At the vdW-DF-cx level, ordered MoS<sub>0.5</sub>Te<sub>1.5</sub> [P3m1] (+1% biaxial strain in the (0001) plane) shows a computed band-gap energy of 0.00 eV.
At the HSE06 level, Co1 In3 Pd4 [P2/m] (+0.8% biaxial strain in the (001) plane) shows a computed band-gap energy of 0.00 eV.
At the HISS level, Cu3 S5 Se1 Y3 [P31m] shows a computed band-gap energy of 2.88 eV.
At the SOGGA11 level, Al1 Co5 [P-62m] shows a computed band-gap energy of 0.00 eV.
At the TPSS level, dimanganese boride (Mn<sub>2</sub>B) [Fddd] (+3% biaxial strain in the (100) plane, other dimensions held) shows a computed band-gap energy of 0.00 eV. Experiment gives unstrained Mn2B (phase not stated) a band gap of 0 eV (a metal, no gap).
At the HSE06 level, Fe1 Ru1 Si1 Zr1 [F-43m] shows a computed band-gap energy of 1.66 eV.
At the SOGGA11-X level, C18 F12 [C2/c] shows a computed band-gap energy of 4.81 eV.
At the TASK level, CsNaBr2 [P4/nmm] (-1.5% biaxial strain in the (001) plane) shows a computed band-gap energy of 7.17 eV.
According to GW (G₀W₀@r2SCAN), In3 N2 P1 [Cmc2<sub>1</sub>] has a computed band-gap energy of 0.69 eV.
According to mBEEF, Ag3 In1 [I4/mmm] (+1.6% uniaxial strain along [001], other dimensions held) has a computed band-gap energy of 0.00 eV.
At the HSE03 level, iridium monosilicide (IrSi) [P6<sub>3</sub>/mmc] shows a computed band-gap energy of 0.00 eV.
At the HSE06 level, K4CdCl6 [R-3c] (+3% biaxial strain in the (0001) plane, other dimensions held) shows a computed band-gap energy of 5.32 eV.